Simulation summary

Within r2SCAN, Mg2CuCd2P3 (space group Imm2, No. 44) is found to have an E_f of -0.36 eV per atom.